| Crystal | Symmetry | Functional | m_h* (DOS) [m_e] | Effective valence band density of states (300 K) [per cm³] | ΔE(VB1–VB2) [eV] |
|---|---|---|---|---|---|
| VOF3 | P21/c | r2SCAN+rVV10 | 10 | 8.3e+20 | 0.00 |